DFT results

WTa₂O₈ [Cmm2] by r2SCAN meta-GGA → ρ 8.58 g cm⁻³, energy above the lowest-energy combination of other phases 7 meV/atom, cohesion energy 7.04 eV/atom